Calculated properties

Task: estimate the RPBE//r2SCAN+rVV10 result for the reaction OH(surface) + HCl(g) → Cl(surface) + H2O(g) on reconstructed hydroxylated hexagonal La$_2$O$_3$(0001) (OH-terminated) with 5.0 OH/nm² replaced by Cl (1.20 nm² cell) (remark: not checked against measurements; a rebuilt layer, which a real surface needn't reach).
Answer: mean energy of reaction for building up this coverage from zero -0.83 eV and ΔE$_r$ averaged over the coverage interval starting at 2.5 nm⁻² and ending at this coverage -0.80 eV

Task: estimate the PBEsol ΔSCF on HSE06 geometries result for an O atom (bonded to 4 Hf at 2.04 to 2.25 Å; 4.5 Å into the amorphous HfO2 from the SiO2/HfO2 interface nearest the channel's upper face) in a stack of HfO$_2$/nitrided-SiO$_2$ gate stack on Si(001) (remark: atoms' shifts narrowly missed their lab check; one small model of the interface; a final state kept from drawing electrons into an empty level; includes this model's interface dipole).
Answer: O 1s core-level shift relative to the mean binding energy inside the amorphous SiO$_2$ on the channel's top face -0.91 eV, initial-state (IS) core-level shift ΔE$_{IS}$ of O 1s, with the mean binding energy inside the amorphous SiO$_2$ on the channel's top face taken as zero 0.16 eV and final-state contribution to the O 1s core-level shift relative to the mean line inside the amorphous SiO$_2$ on the upper face of the channel -1.07 eV

Task: estimate the scalar-relativistic MP2 result for a free pair of neutral technetium and cesium atoms (lowest electronic state found, relative to the separate atoms) (remark: not checked against measurements).
Answer: interaction potential at an internuclear distance of 0.35 Å 8874.4 eV, interaction potential at an internuclear distance of 0.4 Å 6126.1 eV, interaction potential at an internuclear distance of 0.45 Å 4423.7 eV, interaction potential at an internuclear distance of 0.5 Å 3288.4 eV, interaction potential at an internuclear distance of 0.6 Å 1878.9 eV and interaction potential at an internuclear distance of 0.7 Å 1088.6 eV

Task: estimate the r2SCAN + a Boltzmann size-effect model result for Ta$_3$B$_2$ [P4/mbm, #127] ((100) top surface, current in that plane and perpendicular to [001], single crystal with fully diffuse surfaces) (remark: not checked against measurements; its bulk resistivity comes from a calculation that missed its lab check).
Answer: electrical resistivity at T = 295 K for a square cross-section interconnect line with 5 nm width 58.1 micro-ohm cm, electrical resistivity at T = 295 K for a square cross-section interconnect line with 10 nm width 34.4 micro-ohm cm and electrical resistivity at T = 295 K for a square cross-section interconnect line with 20 nm width 22.3 micro-ohm cm

Task: estimate the LAK on r2SCAN geometries result for an In atom (bonded to 6 O; 4.00 Å from the defect) at an O vacancy (charge 0; the missing O was bonded to 3 Ga; nearest metals Ga at 1.5 Å, Ga at 1.6 Å, Ga at 2.2 Å, Ga at 3.5 Å and Ga at 3.9 Å) in indium gallium oxide (amorphous, 1 In per 5 Ga) (remark: such values missed their lab check, which had only other elements; a learned potential made the glass).
Answer: ¹¹⁵In quadrupolar coupling constant C_Q -249 MHz

Q: What does r2SCAN+rVV10 give for an N atom (in C6H18N3Si; bonded to 2 C and Si; N-C 1.45 Å, N-Si 1.72 Å) of reacted SiH(NMe2)3 (split into C6H18N3Si (on Si) and H (on Ni)) on bare, unpassivated NiSi(010) (space group No. 62, Pnma setting, b shortest) (coverage 0.89 per nm²) (remark: the thin slab distorts; the surface is metastable, as it has a lower form; other products may be lower)?
A: The vertical offset Δz from the highest non-H atom of the pre-adsorption surface is 3.5 Å.

Q: What does r2SCAN+rVV10 give for initially bare MgO(100), after adsorbing 2.8 HBr per nm² (1.41 nm² cell) (remark: a rebuilt layer, which a real surface needn't reach)?
A: The q_Br from Bader charge analysis, averaged over added Br with 2 Mg in the first coordination shell is -0.85 e and the mean Br-Mg bond length for added Br bonded to 2 Mg is 2.625 Å.

Q: What does LAK on r2SCAN geometries give for an O atom (neighbours Zn at 1.87 Å (which has 3 O), In at 2.08 Å (4 O), In at 2.17 Å (6 O); 2.66 Å from the defect) at an O vacancy (charge +1; the missing O was bonded to 2 In and 2 Zn; nearest metals In at 1.9 Å, Zn at 2.2 Å, In at 2.3 Å, Zn at 2.6 Å and In at 3.4 Å) in amorphous 4:2:3 indium-gallium-zinc oxide (remark: not checked against measurements; a learned potential made the glass; this form is never the stable one in HSE06)?
A: The A$_{iso}$(¹⁷O) is -43.0 MHz, the ¹⁷O hyperfine coupling A$_{xx}$ (smallest-magnitude principal value) is -31.9 MHz, the ¹⁷O hyperfine coupling A$_{yy}$ (intermediate-magnitude principal value) is -32.1 MHz and the largest-magnitude principal value of the ¹⁷O hyperfine tensor is -65.1 MHz.

Q: What does ωB97M-V/C-PCM//B3LYP-D4 give for the aqueous cleavage of the Si-O bond of Si(OH)2F-OSiH3 (a cluster model of SiO2) by water (helped by acetic acid) (3 further explicit waters, etchant at 1 mol/L, associative path) (remark: this method missed its lab check)?
A: The Δ‡G at 25 °C (greatest increase from the reactants or any preceding local minimum) is 60.9 kJ/mol and the lg(k/s⁻¹) per bond from Eyring theory at 25 °C and c(etchant) = 1 mol/L is 2.1.

Q: What does TASK on r2SCAN geometries give for the coherent twin interface on the (111) plane in zinc telluride [F$\bar{4}$3m, #216] (a rotation twin, under 3% tensile strain along the plane's normal, counting the work against that constant stress, repeated every 36 Å) (remark: not checked against measurements; a shift away from the gap comes only from the repetition)?
A: The theoretical narrowing of the energy gap E$_g$ is -0.001 eV, the valence band edge shift with respect to the perfect crystal is 0.004 eV and the CBM shift relative to the perfect crystal is 0.005 eV.

Q: What does B2GP-PLYP-D3(BJ)//ωB97X-D3(BJ) give for the gas-phase dissociative ionization e⁻ + RuMe → Ru⁺ + CH3 + 2 e⁻ (remark: not checked against measurements; an atom's spin-orbit lowering may be too small)?
A: The thermochemical threshold at 0 K is 9.37 eV.

Q: What does ωB97M-V//r2SCAN+rVV10 give for SiMe3(NEt2) adsorbed on hydroxylated monoclinic ZrO2(-111), with 4.5 bridging OH per nm² (coverage 0.75 per nm², intact) (remark: not checked against measurements)?
A: The electronic adsorption energy ΔE$_{ads}$, exothermic negative is -0.95 eV.

Q: What does r²SCAN give for L12 Ir$_3$Ta (remark: not checked against measurements)?
A: The combined area of the spin-up and spin-down Fermi surfaces is 22.2 Å⁻², the average Fermi velocity is 8.12 ×10⁵ m/s and the Fermi-level DOS per atom is 0.270 states/(eV atom).

Task: estimate the r2SCAN+rVV10 result for one Xe atom on free-standing pristine hexagonal bilayer SiO2 (in its well within the opening).
Answer: net spin magnetic moment μ$_s$ 0.00 Bohr magnetons

Q: What does DD-r2SCAN give for N$_{\mathrm{O}}$ in monoclinic hafnium dioxide (on the O site with 3 Hf neighbours at a mean 2.08 Å, net spin 1 μB at charge 0 and 0 μB at charge -1, in a metastable form at charge -1) (remark: one charge is never the lowest (negative U); such values missed their lab check)?
A: The relaxation energy in charge state 0, from the equilibrium geometry of charge state -1 is 1.22 eV, the Huang–Rhys factor for lattice relaxation after the charge-state change -1 → 0, evaluated in charge state 0 is 34, the energy of the effective phonon mode at charge 0, 1D configuration coordinate for the 0/-1 transition is 31 meV, the relaxation energy in charge state -1, from the equilibrium geometry of charge state 0 is 1.22 eV, the Huang–Rhys factor for lattice relaxation after the charge-state change 0 → -1, evaluated in charge state -1 is 33 and the energy of the effective phonon mode at charge -1, 1D configuration coordinate for the 0/-1 transition is 32 meV.

Task: estimate the CCSD(T)//PBE0-D3(BJ) result for the gas-phase reaction Sn(nPr)4 → Sn(nPr)3 + nPr.
Answer: bond-breaking enthalpy at 298 K 284.5 kJ/mol

Task: estimate the rev-vdW-DF2 result for an interstitial of Ga within the atomic layer of free-standing single-layer GaS (remark: the same atoms are lower as another defect; not checked against measurements).
Answer: formation energy for q = 0 with μ_Ga = E(bulk Ga) 3.10 eV, ΔE$_f$, neutral charge state, Ga-rich conditions 3.10 eV and ΔE$_f$, neutral charge state, S-rich conditions 4.38 eV

Task: estimate the r2SCAN ΔSCF result for a nearest-neighbor Ga$_{\mathrm{Si}}$–Te$_{\mathrm{Si}}$ pair in diamond cubic elemental silicon (charge +1, atom: Si with 3 Si at 2.34 to 2.35 Å and 1 Te at 2.60 Å, 2.6 Å from the defect) (remark: such values missed their lab check; one k-point can split like atoms by about 0.3 eV; the frozen core may make Si's shifts 10 to 20% too large).
Answer: Si 2p core-level binding energy shift from the defect-free crystal 0.96 eV, initial-state term of ΔE$_B$(Si 2p) (defective minus perfect crystal) 1.01 eV and final-state contribution to the Si 2p core-level shift relative to the perfect crystal -0.05 eV

Q: What does harmonic transition-state theory on r2SCAN+rVV10//rev-vdW-DF2 give for the surface reaction Al(N(CH₃)₂)3(ads) + RuCl₂(CO)₃(ads) → Al(N(CH₃)₂)3Cl(ads) + RuCl(CO)₃(ads) on Al-terminated RuAl(100) (remark: the same calculation in rev-vdW-DF2 missed its lab check on barriers; close to its periodic image, so may depend on the cell's size; further bonds break past the saddle)?
A: The log₁₀(k$_1$/s⁻¹), forward step, per site with θ = 1 for each adsorbed reactant, T = 200 °C is -0.9, the log₁₀(k$_1$/s⁻¹), forward step, per site with θ = 1 for each adsorbed reactant, T = 300 °C is 1.3, the log₁₀(k$_1$/s⁻¹), forward step, per site with θ = 1 for each adsorbed reactant, T = 400 °C is 2.8 and the log10 of the reverse rate constant in s⁻¹ at 300 °C, per site at unit coverages is -4.8.

Q: What does ωB97X-D3(BJ) give for the transition state of the gas-phase reaction HCl + Si(NH2)3 → H + SiCl(NH2)3 (doublet path; second reactant: a molecular model of a K centre, which is a threefold Si with an unpaired electron; surface modeled: silicon nitride)?
A: The imaginary frequency ν‡ (absolute value) is 365 cm-1, the r_H–Si (extra reactant–reactant bond) is 3.92 Å, the Mayer bond index of the additional H–Si bond joining the two reactants is 0.15, the Hirshfeld fragment charge (first reactant) is -0.12 e and the N$_α$ − N$_β$ on the first reactant fragment is 0.48.

Task: estimate the r2SCAN+rVV10 result for a Pbcn Hf$_{0.5}$Zr$_{0.5}$O$_2$ (111) slab in vacuum (5 cation layers) (indexed on a 4.9 × 5.7 × 5.2 Å cell, Hf and Zr in alternate planes, with 4 H2O taken up on each face per 48 Å² cell) (remark: the same calculation in HSE06 missed its lab check; some molecules are loosely bound and turn easily; sensitive to the arrangement of H; the k-mesh can miss a band edge).
Answer: ionisation potential from the bulk valence band maximum at the higher-vacuum-level face 7.39 eV and bulk-based ionization potential (IP) of the surface with lower E$_{vac}$ 6.64 eV

Task: estimate the PBE0-D3(BJ) result for the gas-phase reaction ScCl2(NH2) → ScCl2 + NH2 (remark: not checked against measurements).
Answer: bond-breaking enthalpy at 298 K 413.9 kJ/mol and ΔS(298 K, 1 bar) for the reaction 153 J/(mol K)

Task: estimate the rev-vdW-DF2 result for Hf(N(CH3)2)3N adsorbed on Hf/N-terminated HfN(100) (remark: the program warned about an electronic state).
Answer: total net Bader charge summed over the adsorbate atoms -1.31 e, work-function difference between the surface with and without the adsorbate, one adsorbate per 1.54 nm² 0.33 eV and ω$_{max}$ of the adsorbate (harmonic) 3013 cm-1

Task: estimate the PBE0-D3(BJ) on r2SCAN+rVV10 geometries result for one Ar atom in fluorosilicate glass (SiOF) with 7% F (modelled as Si36F8O68) (at one cell's lowest site, centred 3.44 Å from the nearest atom of the undisturbed glass, closest contact Ar to O 3.45 Å) (remark: not checked against measurements; the glass is a bond-switching model).
Answer: insertion energy (from the gas phase, negative when bound) -0.23 eV

Task: estimate the harmonic transition-state theory on RPBE//rev-vdW-DF2 result for CH$_3$CH(CH)NC(CH$_3$)NCH(CH$_3$)CH$_3$* → CH$_3$CH(CH)NC(CH$_3$)NCH(CH$_2$)CH$_3$* + H* on Co(0001).
Answer: log10(k$_1$/s⁻¹), forward step, T = 200 °C 4.2, log10(k$_1$/s⁻¹), forward step, T = 300 °C 5.7, log10(k$_1$/s⁻¹), forward step, T = 400 °C 6.8 and log10 of the reverse rate constant in s⁻¹ at 300 °C, per site at unit coverages 8.5

Q: What does B2GP-PLYP-D3(BJ)//ωB97X-D3(BJ) give for the gas-phase dissociative ionization e⁻ + SbEtCl2 → SbEtCl⁺ + Cl + 2 e⁻ (remark: not checked against measurements)?
A: The thermochemical threshold at 0 K is 11.25 eV.

Task: estimate the HSE06 on r2SCAN geometries result for an In atom (neighbours O at 2.05, 2.14, 2.17, 2.22 and 2.27 Å; nearest metal In at 3.22 Å; 4.26 Å from the defect) at an O vacancy (charge +1; the missing O was bonded to 3 In and 1 Ga; nearest metals In at 1.5 Å, In at 2.1 Å, In at 2.4 Å, Ga at 2.8 Å and In at 3.6 Å) in amorphous InGaZnO$_4$ generated with a cooling rate of 270 K/ps (remark: not checked against measurements; a learned potential made the glass; this method's Ga and In couplings were 30 to 70% too small in two measured radicals; the isotropic part lacks core polarization; this form is never the stable one in HSE06).
Answer: isotropic part of the ¹¹⁵In hyperfine tensor 161 MHz, smallest-magnitude principal value of the ¹¹⁵In hyperfine tensor 156 MHz, A$_{mid}$(¹¹⁵In) (hyperfine principal value of intermediate magnitude) 157 MHz and principal ¹¹⁵In hyperfine coupling constant of greatest magnitude 169 MHz

Q: What does r²SCAN give for Hg$_{\mathrm{Si}}$ in low quartz (silicon(IV) oxide) (net spin 1 μB at charge -1 and 0 μB at charge -2, in a metastable form at charge -1) (remark: such values missed their lab check)?
A: The relaxation energy in charge state -1, from the equilibrium geometry of charge state -2 is 0.80 eV, the Huang–Rhys factor for lattice relaxation after the charge-state change -2 → -1, evaluated in charge state -1 is 29, the energy of the effective phonon mode at charge -1, 1D configuration coordinate for the -1/-2 transition is 18 meV, the relaxation energy in charge state -2, from the equilibrium geometry of charge state -1 is 0.85 eV, the Huang–Rhys factor for lattice relaxation after the charge-state change -1 → -2, evaluated in charge state -2 is 31 and the energy of the effective phonon mode at charge -2, 1D configuration coordinate for the -1/-2 transition is 19 meV.

Q: What does r2SCAN on PBEsol geometries give for randomly placed interstitial H atoms in RhAl [Pm-3m] (2.8 per 100 lattice sites)?
A: The Fermi-level DOS per atom is 0.31 states/(eV atom).

Task: estimate the optB88-vdW//rev-vdW-DF2 result for the reaction CH3CNHCH2* → CH3CNHCH* + H* on Rh(111) (remark: not checked against measurements).
Answer: reaction energy with each species adsorbed separately -0.19 eV

Q: What does r²SCAN give for an In atom (bonded to 6 O at 2.07 to 2.50 Å) in indium zinc oxide (amorphous, 5 In per 1 Zn) (defect-free, quenched sample 2) (remark: such values missed their lab check, which had only other elements; a learned potential made the glass; the sign means little, as η is near 1)?
A: The ¹¹⁵In quadrupolar coupling constant C_Q is 231 MHz and the asymmetry parameter η of the electric field gradient tensor is 0.93.

Task: estimate the LDA result for wurtzite-type ZnO containing Al at 8.33% of cation sites and charge-balancing cation vacancies at 4.17% of cation sites (stress-free, one quasi-random Zn42Al4O48 cell) (remark: not checked against measurements).
Answer: thickness coupling coefficient kt² 8.4 %